Computed values

We ran PBEsol ΔSCF on r2SCAN+rVV10 geometries on a surface Al atom (bonded to 4 O, and to N of the adsorbate; 1.5 Å below the adsorbate-free surface's top heavy atom) beside intact adsorbed NH on amorphous Al2O3 with 7.2 OH per nm² (coverage 0.90 per nm²) (remark: one small patch, and a learned potential made the glass; the surface is metastable, as it has a lower form; at best metastable, as a reacted form is lower; a bond of the surface opens) and found that its Al 2p3/2 core-level shift with respect to the substrate line is 0.72 eV.